We ran PBEsol ΔSCF on r2SCAN+rVV10 geometries on a surface Si atom (bonded to 3 Si, and to F of the adsorbate; 5.4 Å below the adsorbate-free surface's top heavy atom) beside reacted XeF2 (split into Xe (with no bond to the surface) and 2 × F (on Si)) on Cl-terminated Si(111) (one Cl per top-layer Si atom) (coverage 0.87 per nm²) (remark: its lab check passed, but had no case like this; other products may be lower) and found that its Si 2p3/2 core-level binding energy (CLBE, from the surface's pre-adsorption vacuum level, aligned to one measured peak) is 106.18 eV and its silicon 2p3/2 core-electron binding energy shift (ΔCEBE) from the same level in the substrate is 1.04 eV.
We ran r2SCAN ΔSCF on r2SCAN+rVV10 geometries on a Si atom (in Cl3Si; bonded to 3 Cl, and to O of the surface) of reacted SiCl4 (split into Cl3Si (on O) and Cl (on Hf)) on amorphous HfO2 with 6.7 F per nm² (coverage 0.84 per nm²) (remark: its lab check passed, but had no case like this; one small patch, and a learned potential made the glass; the surface is metastable, as it has a lower form; other products may be lower) and found that its Si 2p3/2 core-level binding energy (CLBE, from the surface's pre-adsorption vacuum level, aligned to one measured peak) is 109.02 eV.
When a Si atom (in Cl4Si2; bonded to 3 Cl and Si, and to N of the surface) of reacted Si2Cl6 (split into Cl4Si2 (on N and Si) and 2 × Cl (on Si)) on bare (0001) β-Si3N4 (coverage 0.67 per nm²) is calculated with PBEsol ΔSCF on r2SCAN+rVV10 geometries (remark: its lab check passed, but had no case like this; the surface is metastable, as it has a lower form; other products may be lower), the Si 2p3/2 core-level binding energy (CLBE, from the surface's pre-adsorption vacuum level, aligned to one measured peak) is 108.33 eV and the silicon 2p3/2 core-electron binding energy shift (ΔCEBE) from the same level in the substrate is 1.60 eV.
When a surface Si atom (bonded to Si and Ge, and to O of the adsorbate; 0.7 Å below the adsorbate-free surface's top heavy atom) beside adsorbed atomic O on p(2×2) asymmetric-dimer phase of clean Si0.5Ge0.5(100) (coverage 0.82 per nm²) is calculated with HSE06 ΔSCF on r2SCAN+rVV10 geometries (remark: one random arrangement of the alloy; a bond of the surface opens; less sure, as electrons probably drifted into a level that the hole pulls down), the Si 2p3/2 core-level binding energy (CLBE, from the surface's pre-adsorption vacuum level, aligned to one measured peak) is 105.45 eV and the silicon 2p3/2 core-electron binding energy shift (ΔCEBE) from the same level in the substrate is 1.22 eV.
We ran PBEsol ΔSCF on r2SCAN+rVV10 geometries on a Si atom (in a molecule with no bond to the surface; bonded to N and 3 C) of intact adsorbed SiMe3(NEt2) on H/Ru(0001) (1 ML, fcc hollow) (coverage 0.99 per nm²) (remark: its lab check passed, but had no case like this; at best metastable, as a reacted form is lower; the hole is probably overscreened in this small cell) and found that its BE(Si 2p3/2) relative to the Fermi edge with single-line experimental calibration is 100.11 eV.
We ran RPBE ΔSCF on r2SCAN+rVV10 geometries on a surface Si atom (bonded to 2 Si and 4 Ti, and to C of the adsorbate; 0.1 Å below the adsorbate-free surface's top heavy atom) beside intact adsorbed CF on pristine (001) facet of C54-type TiSi2 (coverage 0.64 per nm²) (remark: its lab check passed, but had no case like this; the thin slab distorts; the surface is metastable, as it has a lower form; at best metastable, as a reacted form is lower) and found that its BE(Si 2p3/2) relative to the Fermi edge with single-line experimental calibration is 99.40 eV and its silicon 2p3/2 core-electron binding energy shift (ΔCEBE) from the same level in the substrate is 0.32 eV.
When a Si atom (bonded to 2 H and 2 N, and to 2 Ni of the surface) of intact adsorbed SiH2(NEt2)2 on bare (010) surface of NiSi (space group Pnma, b < a and b < c) (coverage 0.44 per nm²) is calculated with RPBE ΔSCF on r2SCAN+rVV10 geometries (remark: its lab check passed, but had no case like this; the thin slab distorts; the surface is metastable, as it has a lower form), the BE(Si 2p3/2) relative to the Fermi edge with single-line experimental calibration is 101.05 eV and the silicon 2p3/2 core-electron binding energy shift (ΔCEBE) from the same level in the substrate is 1.37 eV.
We ran r2SCAN ΔSCF on r2SCAN+rVV10 geometries on a surface Si atom (bonded to 3 O, and to O of the adsorbate; 0.5 Å below the adsorbate-free surface's top heavy atom) beside reacted acetylacetone (enol) (turned into C5H9O2 (with H from the slab, on Si)) on α-cristobalite SiO2(101) with 4.9 Si-H groups per nm² (coverage 0.61 per nm²) (remark: its lab check passed, but had no case like this; other products may be lower) and found that its Si 2p3/2 core-level binding energy (CLBE, from the surface's pre-adsorption vacuum level, aligned to one measured peak) is 108.17 eV, its silicon 2p3/2 core-electron binding energy shift (ΔCEBE) from the same level in the substrate is -0.21 eV, its initial-state contribution to the Si 2p3/2 core-level shift relative to the substrate peak is -0.11 eV and its relaxation contribution to the Si 2p3/2 chemical shift with respect to the substrate peak is -0.10 eV.
When a surface Si atom (bonded to 3 C, and to C of the adsorbate; 0.1 Å below the adsorbate-free surface's top heavy atom) beside intact adsorbed acetylacetone (enol) on clean hexagonal 4H-SiC(11-20) (coverage 0.93 per nm²) is calculated with r2SCAN ΔSCF on r2SCAN+rVV10 geometries (remark: at best metastable, as a reacted form is lower), the Si 2p3/2 core-level binding energy (CLBE, from the surface's pre-adsorption vacuum level, aligned to one measured peak) is 105.15 eV, the silicon 2p3/2 core-electron binding energy shift (ΔCEBE) from the same level in the substrate is -0.39 eV, the initial-state contribution to the Si 2p3/2 core-level shift relative to the substrate peak is -0.52 eV and the relaxation contribution to the Si 2p3/2 chemical shift with respect to the substrate peak is 0.13 eV.
We ran r2SCAN ΔSCF on r2SCAN+rVV10 geometries on a Si atom (in C3H9Si; bonded to 3 C, and to Pt of the surface) of reacted SiHMe3 (split into C3H9Si (on Pt) and H (on Pt)) on clean (111) surface of platinum (coverage 0.94 per nm²) (remark: its lab check passed, but had no case like this; other products may be lower) and found that its BE(Si 2p3/2) relative to the Fermi edge with single-line experimental calibration is 99.12 eV.
We ran r2SCAN ΔSCF on r2SCAN+rVV10 geometries on a Si atom (bonded to 3 N and C) of intact adsorbed SiMe(NMe2)3 on clean (111) surface of copper (coverage 1.14 per nm²) (remark: its lab check passed, but had no case like this; the hole is probably overscreened in this small cell) and found that its BE(Si 2p3/2) relative to the Fermi edge with single-line experimental calibration is 102.08 eV.